First-principles data

TiB in Cmcm, orthorhombic
functional: DFT-r2SCAN
enthalpy of formation: -0.89 eV per atom
observed: TiB (Pnma): formation enthalpy = -167.2 kJ/mol, or -0.8665 eV/atom (SHS calorimetry)

InAlSe3 in Cc
functional: DFT-r2SCAN
average volume per atom: 27.6 Å3/atom

BaO2 in C2/m, on the lattice of SrO2
functional: DD-RSH-CAM
calculated VBM–CBM gap: 5.30 eV

Zn₂Si in Fm-3m, cubic, +2% biaxial strain parallel to (001), zero out-of-plane strain
functional: DFT (LDA)
density of states within about 0.2 eV of the Fermi energy: 0.223 states/eV per atom
avg. Fermi velocity v_F: 10.24 10⁵ m/s
E_strain: 7.607 meV/atom
mean in-plane stress σ_∥ (positive = tensile): 3.545 GPa

SrAg₃AlGa in P6₃/mmc, hexagonal
functional: MACE-MPA-0 (machine-learned potential)
B_0: 53 GPa

Ga₃NAs₂ in P3m1, trigonal, pressurized to 1.5 GPa
functional: rev-vdW-DF2
density of states within about 0.2 eV of the Fermi energy: 0.097 states/eV per atom

Cu₂NiPt in P4/mmm, tetragonal
functional: EAM (force field)
average volume per atom: 11.7 Å3/atom

Hf₂InN in R-3m, rhombohedral
functional: SOGGA
average volume per atom: 16.3 Å3/atom

SrAg₂Se₂ in I4/mmm, tetragonal
functional: DFT-HSE06
ρ_calc: 6.453 g/cm3
mean nearest-neighbour (NN) spacing: 2.893 angstrom
lattice parameter along the a axis: 4.092 angstrom
cell length c: 14.18 angstrom
⟨d⟩ from the Se site to its 4 NNs: 2.783 angstrom

Lu₄N₂Te₂Se in C2/m, monoclinic
functional: r2SCAN+D3(BJ)
electron effective mass: 0.49 m_0

Zn₂Ga₂O₅ in R3m, rhombohedral
functional: MACE-MPA-0+D3(BJ) (machine-learned potential)
minimum optical phonon frequency ω_min at the Γ point (imaginary modes negative): 63.66 cm⁻¹

Mo₃Al in Cmcm, orthorhombic, using the Ta₃Al cell parameters
functional: MS2
remark: doubtful: a control may not isolate what it is meant to, or may not be quite as described
density of states within about 0.2 eV of the Fermi energy: 0.578 states/eV per atom

ordered Mg₀.₂₅Hg₀.₇₅S in I-42m, tetragonal
functional: DFT-PBEsol
minimum optical phonon frequency ω_min at the Γ point (imaginary modes negative): 27.57 cm⁻¹
average lattice thermal conductivity at 300 K: 1.040 W/mK
in-plane (⊥ c) lattice thermal conductivity at 300 K: 1.061 W/mK
isotropic average of the lattice thermal conductivity tensor at 300 K in the absence of isotopic disorder: 1.047 W/mK

Ba2SrNa in P4mm, on the lattice of Ba2SrCa
functional: DFT (LDA)
density of states within about 0.2 eV of the Fermi energy: 1.123 states/eV per atom
avg. Fermi velocity v_F: 2.819 10⁵ m/s

Na₂SrPbBr₆ in R3, rhombohedral, using the Na₂SrPbCl₆ cell parameters
functional: WC
calculated VBM–CBM gap: 3.61 eV

Ni₂CuZn in C2/m, monoclinic
functional: DFT-PBEsol
minimum optical phonon frequency ω_min at the Γ point (imaginary modes negative): 132.5 cm⁻¹

ZrIr₂SSe₅ in Cm, monoclinic, pressurized to 1.5 GPa
functional: r2SCAN+rVV10
lattice parameter along the a axis: 13.39 angstrom
b: 3.633 angstrom
cell length c: 7.993 angstrom
ρ_calc: 8.079 g/cm3
mean nearest-neighbour (NN) spacing: 2.473 angstrom
smallest first-neighbour distance of selenium: 2.487 angstrom

SrRhSn in P4/nmm, tetragonal, under uniaxial strain of +3% in the [110] direction
functional: rMS-RPBEl
density of states within about 0.2 eV of the Fermi energy: 0.833 states/eV per atom
E_strain: 3.021 meV/atom
uniaxial stress σ (positive in tension): 0.980 GPa

Cs2K2Mg4SbAs3 in I4mm
functional: PET-OMAD-S (machine-learned potential)
average volume per atom: 29.9 Å3/atom

Pb₂MgSnTe₄ in R3m, rhombohedral, (11-20) in-plane biaxial strain of +2%
functional: DFT-HSE06
lattice strain perpendicular to the (11-20) planes: -1.709 %

PBiO₅ in C2/c, monoclinic
functional: DFT-r2SCAN
minimum optical phonon frequency ω_min at the Γ point (imaginary modes negative): 72.60 cm⁻¹
average ε_∞: 4.091
long-wavelength index of refraction (isotropic average): 2.023

Ta₂MoLi in P4/mmm, tetragonal
functional: DFT (LDA)
average volume per atom: 15.3 Å3/atom

AlB7N8 in P3m1
functional: DFT-r2SCAN
calculated lowest direct bandgap: 5.196 eV

AlBN₂ in R3m, rhombohedral, pressurized to 4.5 GPa
functional: DFT-PBEsol
remark: doubtful
c-axis component of the lattice thermal conductivity tensor at 300 K: 49.78 W/mK

Tl₃Ga₃SeS₂Te₃ in P1, triclinic
functional: rVV10
enthalpy of formation: -0.29 eV per atom

Pb₃ZnS₄ in Amm2, orthorhombic
functional: TPSS
remark: doubtful: it includes the strain energy of another functional's geometry
enthalpy of formation: -0.46 eV per atom

RbKAuAs in Ama2, orthorhombic
functional: OFR2
energy per atom referenced to the P21/m structure: 2.93 meV/atom

diamond-cubic Ge in Fd-3m, at 1 GPa
functional: WC
density of states within about 0.2 eV of the Fermi energy: 0.017 states/eV per atom

CsRbSiH6 in F-43m
functional: DFT-HSE06
calculated VBM–CBM gap: 3.29 eV

Ti₃AsN in P6₃/mmc, hexagonal
functional: DFT-PBEsol
average volume per atom: 13.4 Å3/atom

CdZn₅S₄Se₂ in P3m1, trigonal, pressurized to 1 GPa
functional: PET-OMat-S (machine-learned potential)
average volume per atom: 21.9 Å3/atom

NbCoPd in Imm2, orthorhombic
functional: DFT-HSE06
remark: doubtful
average volume per atom: 14.3 Å3/atom